Calculated properties

a bilayer of α-In2Se3-type Al2Se3 (fourfold side down) on α-In2Se3-type Al2Se3 (fourfold side up) with its upper layer shifted 5/6 of the cell's long diagonal from AcBbA AcCbA stacking (sites lettered from the bottom, anions in capitals, AcBbA BaAcB is at 1/3) was studied in r2SCAN+rVV10 (remark: not checked against measurements), where its energy relative to AcBbA BaAcB stacking equals 37.67 meV per unit cell and its d_int (distance between the layers' facing atomic planes) equals 3.675 Å.